{"compound": "one hafnium atom incorporated on the aluminum sublattice of RuAl at 4.2 Å below the Al/Ru-terminated (110) face", "method": "rev-vdW-DF2", "signed vertical distance of Hf above the clean slab's top atoms [angstrom]": -4.19, "distance of Hf from the ideal lattice position [angstrom]": 0.02, "shortest Hf–Ru distance [angstrom]": 2.65, "shortest Hf–Al distance [angstrom]": 2.99, "AIM atomic charge q_Hf [e]": 1.41, "maximum host-atom displacement [angstrom]": 0.11}
{"compound": "one Hf solute atom at a substitutional site 1.7 Å under the FM Ni(100) surface", "method": "rev-vdW-DF2", "signed vertical distance of Hf above the clean slab's top atoms [angstrom]": -1.57, "distance of Hf from the ideal lattice position [angstrom]": 0.12, "shortest Hf–Ni distance [angstrom]": 2.51, "AIM atomic charge q_Hf [e]": 1.39, "change in slab magnetic moment [μ_B]": -3.7, "maximum host-atom displacement [angstrom]": 0.19}